Simulation summary

We ran r²SCAN on gold substituting for silicon in 4H-SiC (h configuration on the Si sublattice, M(q = -2) = 1 μ_B, M(q = -3) = 0 μ_B) (remark: such values missed their lab check) and found that its luminescence band width at 0 K for capture of a hole by the defect with charge -3 is 0.32 eV.